Calculated properties

PET-OMat-S (machine-learned potential) predicts that Sr$_{4}$CdInAg$_{8}$Ga$_{6}$ (I$\bar{4}$2m) has an E$_{f}$ of -0.29 eV/atom.
PET-OMat-S (machine-learned potential) predicts that Co-site Al (site 2 of 3) in La$_{2}$Co$_{3}$RuGe$_{4}$ (C222) (substituted fraction x = 1/9) has a substitutional energy of 0.20 eV.
r²SCAN+rVV10 predicts that Ru$_{2}$CoAl$_{3}$ (P4/nmm) has a density of electronic states g(E) within roughly 0.4 eV on either side of the Fermi level of 0.609 states/eV per atom.
DFT-r2SCAN predicts that a slab model of the (110) surface of Sr$_{4}$ZnIn (t ≈ 8 Å, outermost In atoms replaced with Ga) has a computed energy gap of 0.00 eV.
HSEsol+SOC gives OsRuP$_{4}$ (110) (P2/m) (d$_{slab}$ = 10.1 Å) a computed energy gap of 0.00 eV.
DFT-PBEsol predicts that Cu substituting for Ni in Ba2IrNiO6 (Fm-3m) (1 in 4) has a substitutional energy of 0.51 eV.
DFT-r2SCAN gives MnFe$_{2}$PtNi$_{2}$ (110) (P4mm) (d$_{slab}$ = 3.7 Å) (remark: not the ground state) a WF of 4.65 eV.
DFT-r2SCAN gives a neutral Ti antisite on the Ru site in Ti$_{3}$Ru$_{2}$Cu (P4/mmm) (24 atoms/cell) an average outward movement of the atoms coordinating the defect site of 0.025 Å and a largest host-atom relaxation distance of 0.072 Å.
rMS-RPBEl predicts that the (100) surface of Hg5S2Te3 (I-4m2) (8.9 Å film) (remark: doubtful: it includes the strain energy of another functional's geometry) has a surface energy σ of 0.01 J m-2.
Experimentally, undoped Bi2S3 (orthorhombic, Pnma) has a band gap of 1.25 eV. OFR2 gives Bi-site Ti (site 2 of 3) in Bi$_{2}$S$_{3}$ (P$\bar{1}$) (substituted fraction x = 1/12) a computed largest energy gap near the Fermi level of 0.957 eV and a computed E$_{gap}$ (HOMO-LUMO) of 0.035 eV.
DFT-r2SCAN predicts that an isolated sheet of PtVMoSe$_{6}$ has a density of electronic states g(E) within roughly 0.4 eV on either side of the Fermi level of 0.525 states/eV per atom.
BEEF-vdW gives perovskite Ti$_{3}$AlC a density of electronic states g(E) within roughly 0.4 eV on either side of the Fermi level of 0.708 states/eV per atom.
SOGGA11-X predicts that a neutral missing Cs atom in Cs$_{2}$PdTeO$_{6}$ (P$\bar{3}$m1) (30 atoms/cell) has a computed E$_{gap}$ (HOMO-LUMO) of 0.000 eV, a net spin magnetisation per cell of 1 μ_B and a maximum local spin moment of 0.184 μ_B.
DFT-PBEsol gives La$_{2}$ZnRhO$_{6}$ (010) (P2$_{1}$/c) (d$_{slab}$ = 11.3 Å) a WF of 5.09 eV.
DFT-r2SCAN predicts that Ca$_{3}$Hf$_{2}$SnN$_{6}$ (C2/m) has a B$_{0}$ of 173 GPa.
DFT-r2SCAN predicts that In substituting for Ir in Fe7Ir (P4/mmm) (1 in 4) has a density of electronic states g(E) within roughly 0.4 eV on either side of the Fermi level of 0.616 states/eV per atom, a spin polarization ratio near the Fermi energy of -44.00 %, a net spin magnetisation per cell of 77.54 μ_B and a maximum local spin moment of 2.917 μ_B.
mBEEF predicts that NbMoAs4 (P2/m) (remark: doubtful: it includes the strain energy of another functional's geometry) has an E$_{f}$ of -0.42 eV/atom.
SevenNet-0 (machine-learned potential) predicts that a neutral Ni antisite on the W site in WRu$_{2}$Ni (P4/mmm) (32 atoms per supercell, pure elements as reference) has a defect formation enthalpy ΔH$_{f}$ of 1.07 eV.
DFT-r2SCAN predicts that Hf-site Gd in HfSi$_{2}$ (C2/c) (substituted fraction x = 1/10) has a density of electronic states g(E) within roughly 0.4 eV on either side of the Fermi level of 0.213 states/eV per atom, a spin polarization ratio near the Fermi energy of -1.81 %, a net spin magnetisation per cell of 7.024 μ_B and a maximum local spin moment of 7.065 μ_B.
DFT-r2SCAN predicts that a (110) film of ZrPd2In (about 7 Å thick) has a WF of 4.21 eV.
DFT-r2SCAN gives RhAu2Zn3 (P4/mmm) a density of electronic states g(E) within roughly 0.4 eV on either side of the Fermi level of 0.258 states/eV per atom.
DFT-PBEsol gives Co$_{2}$Ga$_{2}$Sn (P$\bar{3}$m1) an average volume per atom of 14.7 Å3/atom.
DFT-HSE06 gives SrPtZn (11$\bar{2}$0) (P6$_{3}$/mmc) (d$_{slab}$ = 8.7 Å) (remark: doubtful: it includes the strain energy of another functional's geometry) a surface energy σ of 0.81 J m-2.
PET-OMAD-S (machine-learned potential) predicts that a neutral Ga-on-Sc antisite (14-fold site) in Sc5Ga2Si (Fmmm) (32-atom cell, from the pure elements) has a defect formation enthalpy ΔH$_{f}$ of 0.10 eV.
PBE0 gives Cs2PdHgBr6 (I4/mmm) a computed largest energy gap near the Fermi level of 3.260 eV and a computed E$_{gap}$ (HOMO-LUMO) of 3.260 eV.
DFT-PBEsol predicts that Ag$_{5}$Au$_{3}$CuSn$_{2}$ (Cm) has a density of electronic states g(E) within roughly 0.4 eV on either side of the Fermi level of 0.322 states/eV per atom.
MACE-MPA-0 (machine-learned potential) predicts that AgCuCdSnSe4 (C2) has an average volume per atom of 27.1 Å3/atom.
optB86b-vdW+SOC predicts that Cr$_{2}$CoGaO$_{6}$ (R3) has a maximum local spin moment of 2.782 μ_B and a max. abs. orbital moment on a single atom of 0.030 μ_B.
DFT-PBEsol predicts that a neutral missing O atom in PuO$_{2}$ (Fm$\bar{3}$m) (Pu-rich environment, 24 atoms per supercell) has a defect formation enthalpy ΔH$_{f}$ of -0.94 eV.
DFT-r2SCAN predicts that Br-site O in vacancy-ordered double perovskite Cs$_{2}$TeBr$_{6}$ (substituted fraction x = 1/24) has a cell parameter a of 11.01 Å, a mean separation between the doped site and its nearest neighbour (NN) of 1.808 Å and a relative variation of the volume per atom of -1.685 %.
DFT-HSE06 predicts that Ba$_{2}$Pt$_{6}$GaAs (11$\bar{2}$0) (R$\bar{3}$m) (d$_{slab}$ = 13.4 Å) has a density of electronic states g(E) within roughly 0.2 eV on either side of the Fermi level of 0.317 states/eV per atom.
DFT-r2SCAN predicts that Na$_{2}$CrF$_{4}$ (010) (P2$_{1}$/c) (d$_{slab}$ = 18.7 Å) has a surface energy σ of 0.47 J m-2.